Calculated properties

Ru(0001) with its terrace covered by 6.0 Cl per nm², etch step *RuCl + *Cl → RuCl2(g) (the Ru is an adatom, and takes Cl from the terrace), 1.01 nm² cell / RPBE//r²SCAN+rVV10 (remark: not checked against measurements; its electronic state is in doubt; the open-shell product is less sure) / reaction energy including product desorption: 2.62 eV
elementary step C2H5* + O* → CH3CH* + OH* on Mo(321) / optB88-vdW//rev-vdW-DF2 (remark: not checked against measurements) / surface reaction energy ΔE, each adsorbate in its own cell: 0.78 eV